Computed values

rhombohedral NiCo₂V (R3̄m), (022̄1)-oriented surface
functional: DFT (PBEsol)
vacuum work function: 4.84 eV

cubic MgGd₃O (Pm3̄m), (110)-oriented surface
functional: r2SCAN meta-GGA
vacuum work function: 3.07 eV

monoclinic Zn₂Ac₃Si₄ (C2/m), (001)-oriented surface
functional: r2SCAN+rVV10
vacuum work function: 3.69 eV

SbTe3 (P4/mmm), (211) surface
functional: r2SCAN+rVV10
vacuum work function: 4.67 eV

Y3Hf2N4 (C2/m), (101) surface
functional: r2SCAN meta-GGA
vacuum work function: 2.17 eV

tetragonal Ta₂HfN (P4/nmm), (110)-oriented surface
functional: r2SCAN meta-GGA
vacuum work function: 4.03 eV

AuSi (P63/mmc), (10-13) surface
functional: r2SCAN meta-GGA
vacuum work function: 4.91 eV

orthorhombic SnNi₂Mg₂ (Immm), (001)-oriented surface, non-spin-polarized
functional: r2SCAN+rVV10
vacuum work function: 3.22 eV

B2 BeRh, (310)-oriented surface
functional: DFT (PBEsol)
vacuum work function: 4.59 eV

hexagonal Al₃Hf₅C (P6₃/mcm), (112̄2)-oriented surface
functional: r2SCAN meta-GGA
vacuum work function: 3.79 eV

monoclinic AgCuNd (C2/m), (001)-oriented surface
functional: r2SCAN meta-GGA
vacuum work function: 3.87 eV

BaRhIn3Sn (Pmma), (001) surface
functional: r2SCAN meta-GGA
vacuum work function: 2.74 eV

Ni5Cu2Sb (I4/mmm), (116) surface, no spin
functional: r2SCAN+rVV10
vacuum work function: 4.82 eV

Th4B2C5 (C2/m), (100) surface
functional: r2SCAN meta-GGA
vacuum work function: 3.01 eV

orthorhombic Y₂SbSe (Pmmn), (102)-oriented surface
functional: r2SCAN meta-GGA
vacuum work function: 3.08 eV

CrB-type YGe (Cmcm), (101) surface
functional: r2SCAN+rVV10
vacuum work function: 3.71 eV

1T-CoTe₂, (0001)-oriented surface, non-spin-polarized
functional: r2SCAN+rVV10
vacuum work function: 5.11 eV

orthorhombic Au₂Mg₃Tm (Pmc2₁), (010)-oriented surface
functional: r2SCAN meta-GGA
vacuum work function: 3.58 eV

rhombohedral W₄Nb (R3̄m), (123̄5)-oriented surface
functional: r2SCAN meta-GGA
vacuum work function: 4.13 eV

Sc5SbSe4 (Immm), (011) surface
functional: r2SCAN meta-GGA
vacuum work function: 2.58 eV

monoclinic Zr₅O₂ (C2/c), (100)-oriented surface
functional: r2SCAN meta-GGA
vacuum work function: 3.31 eV

V6Mo (R-3), (02-21) surface
functional: r2SCAN meta-GGA
vacuum work function: 4.01 eV

Ca3Rh7B2 (R-3m), (0001) surface
functional: r2SCAN meta-GGA
vacuum work function: 2.81 eV

B2 NiMn, (211)-oriented surface
functional: r2SCAN meta-GGA
vacuum work function: 4.23 eV